Simulation summary

* MgPbSSe [R3m]: DFT-LDA orientationally averaged effective hole mass (harmonic average) 0.265 m_0, isotropic shear modulus μ (Hill approximation) 35.49 GPa, polycrystalline Young's modulus (Hill) 90.37 GPa, second-order elastic constant C11 106.5 GPa, second-order elastic constant C12 40.55 GPa
* CdZn₄S₄Se [R3m], +0.75% biaxial strain in the (0001) plane: DFT (PBE) orientationally averaged effective hole mass (harmonic average) 0.342 m_0
* YLu2ScO6 [R3], +1% biaxial strain in the (11-20) plane: DFT (PBEsol) (remark: doubtful) orientationally averaged effective hole mass (harmonic average) 1.211 m_0
* InGa₂Al₂P₅ (indium gallium aluminum phosphide) [Cm], on the lattice of InGa2Al2As5: r2SCAN meta-GGA orientationally averaged effective hole mass (harmonic average) 0.254 m_0
* Ga₃AlN₄ (gallium aluminum nitride) [Cm]: optB88-vdW orientationally averaged effective hole mass (harmonic average) 0.460 m_0
* Li₂TaNbO₆ (lithium tantalum niobium oxide) [C2], -1% biaxial strain in the (100) plane: SCAN (remark: doubtful) orientationally averaged effective hole mass (harmonic average) 1.727 m_0
* Sb4Se3Te3 [Pmn21], +0.5% biaxial strain in the (010) plane: DFT-LDA (remark: doubtful: the gap is so narrow that the bands may be inverted) orientationally averaged effective hole mass (harmonic average) 0.651 m_0
* CrNbO4 [Cmcm], on the lattice of CrVO4: SCAN orientationally averaged effective hole mass (harmonic average) 2.483 m_0, max. atomic spin moment ms 2.797 μB